| Formula | Case | Functional | Remark | Surface density of contacts between the film's Hf and the electrode's W [per nm²] | min. contact length (film Hf to electrode W) [Å] | ⟨d⟩ of Hf(film)–W(electrode) contacts [Å] |
|---|---|---|---|---|---|---|
| a shorted capacitor of polar (Pca21) Hf0.5Zr0.5O2 (001) between W(110) electrodes | 8 cation planes thick, ordered alloy, bcc W strained to fit the film, abrupt single-domain model, polarization counted from cubic fluorite, with 1/2 N added for each outermost cation at its top interface, polarized away from the top interface, at the interface that the polarization points toward | r2SCAN+rVV10 | not checked against measurements | 15.1 | 2.84 | 3.30 |